Calculated properties

Q: What does MACE-MPA-0 (machine-learned potential) give for CCoEr (space group P42/mmc) (-0.8% uniaxial strain parallel to [100])?
A: The strain energy Es is 0.987 meV per atom and the applied uniaxial stress (σ > 0 for tension) is -2.738 GPa.

Q: What does SevenNet-l3i5 (machine-learned potential) give for BeMgMn2Te4 (space group Cm) (+4.5% uniaxial strain parallel to [010]) (remark: doubtful)?
A: The strain energy Es is 6.643 meV per atom and the applied uniaxial stress (σ > 0 for tension) is 1.556 GPa.

Q: What does MEAM (force field) give for Co2FeNi (space group I-4m2) (-0.8% biaxial strain parallel to (001))?
A: The strain energy Es is 1.259 meV per atom and the average in-plane stress (tensile positive) is -2.271 GPa.

Task: estimate the DFT-r2SCAN result for As2CaNi2 (space group P4/nmm) (-1.5% biaxial strain parallel to (001)).
Answer: strain energy Es 3.902 meV per atom and average in-plane stress (tensile positive) -2.361 GPa

Task: estimate the GFN1-xTB (tight binding) result for Co3Si (space group P63/mmc) (-1.5% uniaxial strain along [1-100]).
Answer: strain energy Es 1.604 meV per atom and applied uniaxial stress (σ > 0 for tension) -3.342 GPa

Q: What does DFT-PBEsol give for Hf3Y4 (space group I4/mmm) (+1% biaxial strain parallel to (001))?
A: The strain energy Es is 0.870 meV per atom and the average in-plane stress (tensile positive) is 0.677 GPa.

Task: estimate the AM05 result for AgMoNb2Ru4 (space group P4/mmm) (-3% biaxial strain parallel to (001)) (remark: doubtful).
Answer: strain energy Es 7.140 meV per atom

Task: estimate the rev-vdW-DF2 result for ordered In0.125Ga0.875Te0.375Se0.625 (space group P3m1) (-3% biaxial strain parallel to (0001)).
Answer: strain energy Es 15.43 meV per atom and average in-plane stress (tensile positive) -3.066 GPa